Calculated properties

According to GGA-PBEsol, ordered In0.6Ga0.4P0.8As0.2 in Imm2 has an electron effective mass of 0.05 m₀.
At the rVV10 level, HfPtSe3Te in P3m1 shows a mean density of states in a window of roughly ±0.2 eV centred on E_F of 0.173 states/eV per atom.
According to r²SCAN, NbAsS in Immm (-3% uniaxial deformation along [001]) has a min. optical phonon freq. at Γ (imag. as negative) of 49.04 cm^-1.
At the MACE-MPA-0 (machine-learned potential) level, LiNO2 in Amm2 shows a cell volume per atom of 12.1 Å³/atom.